Calculated properties

| compound | space group | case | functional | remark | result |
|---|---|---|---|---|---|
| RbBe2Al7V2O18 | #166 | - | HSE06 | - | computed band gap Eg 4.8 eV |
| GdAg8Hg15ZnB7Se32 | P-4 | - | r2SCAN+rVV10 | - | heat of formation -0.2 eV per atom |
| Ti3Os5Ge2 | R-3m | (11-23) surface | r2SCAN | may be polar | γ_surf 2.8 J/m2 |
| CuMgO2 | #67 | - | PET-OMat corrected by r2SCAN+U, by classical dynamics | an upper limit | log10 of the O tracer diffusion coefficient (or its upper bound) at 1200 K with 2% O vacancies, from MD with a DFT-corrected potential -8.30 cm²/s; log O-ion conductivity (or upper bound) at 1200 K with 2% O vacancies -2.82 log₁₀ of S/cm |
| Ba3SiTe5 | #33 | - | HSE06 | - | computed min. direct gap 2.03 eV |
| Cs2Tl2Pb | #15 | - | r2SCAN | - | mass density 6.39 g cm⁻³; decomposition energy (negative if stable) 31 meV/atom; cohesive energy 1.91 eV per atom; DOS(EF) 0.24 per eV per atom |
| indium orthoborate | #5 | hydrogen interstitial (H_{i}) | the study of a defect (r2SCAN, against HSE06's band edges) | - | energy of formation of the defect with the Fermi energy at the gap centre, in the growth limit that favours it 0.40 eV |
| In7HfGe7BO28 | #1 | without spin polarization | r2SCAN | - | mass density 5.88 g cm⁻³; cohesive energy 5.04 eV per atom |